DFT results

Within DFT-HSE06, Rb3KAu2H6 (P-3m1) is found to have a calculated smallest direct band-gap energy E_g,dir of 2.85 eV, a calculated band gap including spin-orbit coupling of 2.79 eV and a calculated SOC-corrected minimum direct gap of 2.79 eV.

Rb2Cr2UO10 (rubidium chromium uranium oxide) (P-1, #2) was studied in DFT-HSE06, where its calculated smallest direct band-gap energy E_g,dir equals 4.06 eV and its calculated band gap including spin-orbit coupling equals 3.75 eV.

CsYSnTe3 (P21/m) was studied in DFT-HSE06, where its calculated smallest direct band-gap energy E_g,dir equals 1.38 eV, its calculated band gap including spin-orbit coupling equals 1.24 eV and its calculated SOC-corrected minimum direct gap equals 1.24 eV.

Within DFT-HSE06, KLiCeBr5 (potassium lithium cerium bromide) (C2/c, #15) is found to have a calculated smallest direct band-gap energy E_g,dir of 4.81 eV.

Ge2O3(SO4) (Pmn21) was studied in DFT-HSE06, where its calculated smallest direct band-gap energy E_g,dir equals 5.50 eV and its calculated band gap including spin-orbit coupling equals 5.44 eV.

Within DFT-HSE06, Cs3HgZn2F9 (cesium mercury zinc fluoride) (P-3m1, #164) is found to have a calculated smallest direct band-gap energy E_g,dir of 4.53 eV, a calculated band gap including spin-orbit coupling of 4.14 eV and a calculated SOC-corrected minimum direct gap of 4.48 eV.

Ca4AsTe2Cl (P2/m) was studied in DFT-HSE06, where its calculated smallest direct band-gap energy E_g,dir equals 1.70 eV, its calculated band gap including spin-orbit coupling equals 1.55 eV and its calculated SOC-corrected minimum direct gap equals 1.55 eV.

Zn2Ti2SnO7 (zinc titanium tin oxide) (Cmcm, #63) was studied in DFT-HSE06, where its calculated smallest direct band-gap energy E_g,dir equals 3.69 eV, its calculated band gap including spin-orbit coupling equals 3.51 eV and its calculated SOC-corrected minimum direct gap equals 3.68 eV.

LaIrF6 (P-31c) was studied in DFT-HSE06, where its calculated smallest direct band-gap energy E_g,dir equals 4.63 eV, its calculated band gap including spin-orbit coupling equals 4.30 eV and its calculated SOC-corrected minimum direct gap equals 4.32 eV.

Within DFT-HSE06, C8H7NO2 (P21) is found to have a calculated smallest direct band-gap energy E_g,dir of 3.57 eV and a calculated band gap including spin-orbit coupling of 3.51 eV.

Tl2SrTe2 (thallium strontium telluride) (R-3m, #166) was studied in DFT-HSE06, where its calculated smallest direct band-gap energy E_g,dir equals 1.97 eV, its calculated band gap including spin-orbit coupling equals 1.28 eV and its calculated SOC-corrected minimum direct gap equals 1.41 eV.

Within r2SCAN+U+rVV10, FeRu2(CO)6Cl6·8H2O (P-1) is found to have a calculated smallest direct band-gap energy E_g,dir of 2.10 eV.

RbEuMnO3 (rubidium europium manganese oxide) (Cmcm, #63) was studied in r2SCAN+U, where its calculated smallest direct band-gap energy E_g,dir equals 0.28 eV.

BrH6N2Tl (C2/c, #15) was studied in DFT-HSE06, where its calculated smallest direct band-gap energy E_g,dir equals 4.49 eV, its calculated band gap including spin-orbit coupling equals 4.30 eV and its calculated SOC-corrected minimum direct gap equals 4.31 eV.

Within DFT-HSE06, RbBaPaSe4 (rubidium barium protactinium selenide) (I4mm, #107) is found to have a calculated smallest direct band-gap energy E_g,dir of 2.02 eV, a calculated band gap including spin-orbit coupling of 1.54 eV and a calculated SOC-corrected minimum direct gap of 1.79 eV.

WOCl3 (P42/mnm) was studied in DFT-HSE06, where its calculated smallest direct band-gap energy E_g,dir equals 0.95 eV.

Within DFT-HSE06, Na2Li2TiSe4 (sodium lithium titanium selenide) (I-42m, #121) is found to have a calculated smallest direct band-gap energy E_g,dir of 3.41 eV and a calculated band gap including spin-orbit coupling of 3.13 eV.

CaSnB2S6 (R-3) was studied in DFT-HSE06, where its calculated smallest direct band-gap energy E_g,dir equals 2.09 eV, its calculated band gap including spin-orbit coupling equals 1.84 eV and its calculated SOC-corrected minimum direct gap equals 2.08 eV.

BaErMn2O5 (P4/nmm) was studied in DFT-HSE06 (remark: 4f levels left out), where its calculated smallest direct band-gap energy E_g,dir equals 1.95 eV.

Within r2SCAN+U, Co3O16P4Sb (Pm, #6) is found to have a calculated smallest direct band-gap energy E_g,dir of 0.96 eV and a calculated band gap including spin-orbit coupling of 0.93 eV.

Al7Mg3O22Si4 (Amm2, #38) was studied in DFT-HSE06, where its calculated smallest direct band-gap energy E_g,dir equals 3.13 eV.

Within DFT-HSE06, NaMg4V3O12 (I-42d) is found to have a calculated smallest direct band-gap energy E_g,dir of 5.04 eV and a calculated band gap including spin-orbit coupling of 4.95 eV.

CsPuVSe4 (P21/m) was studied in r2SCAN+rVV10, where its calculated smallest direct band-gap energy E_g,dir equals 0.22 eV and its calculated band gap including spin-orbit coupling equals 0.20 eV.

CrSn2F6 (chromium tin fluoride) (P-1, #2) was studied in r2SCAN+U+rVV10, where its calculated smallest direct band-gap energy E_g,dir equals 3.04 eV and its calculated band gap including spin-orbit coupling equals 2.93 eV.